{"compound": "CHCHCHC(ads) on Co(0001)", "method": "rev-vdW-DF2", "shortest C–Co bond length between adsorbate and surface [Å]": 1.82, "longest C-C bond length in the adsorbate [Å]": 1.45, "longest C–H bond in the adsorbed species [Å]": 1.14}